Computed values

Compound; Case; Theory; Remark; Result
reaction RhCp(CO)* → Rh(Cp)* + CO* on Rh(211); -; harmonic transition-state theory on r²SCAN+rVV10//rev-vdW-DF2; "the same calculation in rev-vdW-DF2 missed its lab check on barriers; the slab's lower magnetic state isn't used"; "log10 of the forward rate constant in s⁻¹ (200 °C) 9.4; log10 of the forward rate constant in s⁻¹ (300 °C) 10.1; log10 of the forward rate constant in s⁻¹ (400 °C) 10.5; log10 of the backward rate constant in s⁻¹ (300 °C, per site at unit coverages) 8.5"
gaseous Ta(NEt2)3⁺; doublet, cation of: tris(diethylamido)tantalum; ωB97X-D3(BJ); -; zero-point energy 11.467 eV